| Formula | Symmetry | System | Method | Remark | ²⁹Si isotropic hyperfine coupling constant [MHz] | ²⁹Si dipolar hyperfine coupling T (A∥ = a_iso + 2T) [MHz] |
|---|---|---|---|---|---|---|
| HfSiO4 | I41/amd | vacancy of Hf, charge -3, spin 1/2, about Cs symmetry, nucleus: Si with 4 O at 1.60 to 1.69 Å, 1.69 Å from the atom with the most spin | r2SCAN on HSE06 geometries | this charge is never the stable one; the isotropic part lacks core polarization | 33.0 | -0.84 |
| diamond cubic Si | Fd-3m | Al on Si's site next to Ga on Si's site, charge -1, spin 1/2, about C3v symmetry, nucleus: Si with 4 Si at 2.35 to 2.36 Å, 6.09 Å from the atom with the most spin, mean of 3 alike | PBEsol on HSE06 geometries | the isotropic part lacks core polarization | -12.8 | -3.53 |
| quartz (SiO₂) | P3₂21, no. 154 | O interstitial (Oᵢ), charge -1, spin 1/2, about C1 symmetry, nucleus: Si with 5 O at 1.64 to 1.80 Å, 1.7 Å from the atom with the most spin | DD-PBE0 on HSE06 geometries | the isotropic part lacks core polarization | 63.2 | -2.03 |
| 3C-SiC | F4̄3m, no. 216 | B substitutional on C (B(C)), 3C polytype, charge 0, spin 1/2, about C1 symmetry, nucleus: Si with 3 C at 1.88 to 1.91 Å and 1 B at 1.93 Å, 1.93 Å from the atom with the most spin | HSE | the isotropic part lacks core polarization | 12.5 | -3.18 |
| zinc-blende SiGe | - | Fe interstitial defect (Feᵢ), an ordered alloy, charge 0, spin 1, about Td symmetry, nucleus: Si with 4 Ge at 2.40 Å, 9.9 Å from the atom with the most spin, mean of 12 alike | PBEsol on HSE06 geometries | the isotropic part lacks core polarization | 1.25 | 0.09 |
| beta-Si3N4 | P63/m | Ta on Si's site, charge 0, spin 1/2, about Cs symmetry, nucleus: Si with 4 N at 1.69 to 1.74 Å, 3.04 Å from the atom with the most spin, mean of 2 alike | PBEsol on HSE06 geometries | the isotropic part lacks core polarization | -54.3 | -2.98 |